Calculated properties

•N≡Si2Ga center near the Si<sub>3</sub>N<sub>4</sub> interface with polar Al<sub>0.25</sub>Ga<sub>0.75</sub>N surfaces, 1.1 Å into the amorphous Si3N4 from interface 1, the metal face, (0001), of Al0.25Ga0.75N against Si3N4, Fermi level at the VBM of Al0.25Ga0.75N, against H2 molecules by DFT-HSE06 (remark: one site in one model; not checked against measurements) -> formation energy of the defect in charge state +1 relative to the same site passivated by hydrogen 0.42 eV, formation energy of the defect in charge state 0 relative to the same site passivated by hydrogen 1.92 eV, formation energy of the defect in charge state -1 relative to the same site passivated by hydrogen 3.67 eV
Si-centred dangling bond with O₂Si back-bonds near the interface of SiO<sub>2</sub> on Si(001), model #2, 0.9 Å into the amorphous SiO<sub>2</sub> from interface 1, E<sub>F</sub> at the VBM of Si, vs. H<sub>2</sub> molecules by DFT-HSE06 (remark: one site in one model; a nearby site is lower; a lower state of another sort isn't counted; not checked against measurements) -> formation energy of the defect in charge state 0 relative to the same site passivated by hydrogen 1.46 eV, formation energy of the defect in charge state -1 relative to the same site passivated by hydrogen 2.78 eV
undercoordinated Si atom with two Si neighbours and one O neighbour near the interface of a La-doped HfO<sub>2</sub>/SiO<sub>2</sub> stack on Si(001), 0.5 Å into the Si from interface 1, the upper (001) face of Si against SiO2, Fermi level at the VBM of Si, against H2 molecules by HISS (remark: one site in one model; not checked against measurements) -> formation energy of the defect in charge state +1 relative to the same site passivated by hydrogen 1.11 eV, formation energy of the defect in charge state 0 relative to the same site passivated by hydrogen 1.44 eV, formation energy of the defect in charge state -1 relative to the same site passivated by hydrogen 2.91 eV